First-principles data

When ZnBaO$_{2}$ (P3$_{1}$21, trigonal) (uniaxial [0001] strain of -3.6%, laterally clamped) is calculated with r²SCAN, the minimum optical phonon frequency ω$_{min}$ at the Γ point (imaginary modes negative) is 81.97 cm⁻¹, the mean high-frequency relative permittivity is 3.889, the long-wavelength index of refraction (isotropic average) is 1.972 and the birefringence n$_{∥}$ − n$_{⊥}$ relative to the optic axis is 0.005.

When AlZnPdRh (P4mm, tetragonal) (at 12 GPa) is calculated with HSE06, the minimum optical phonon frequency ω$_{min}$ at the Γ point (imaginary modes negative) is 140.7 cm⁻¹.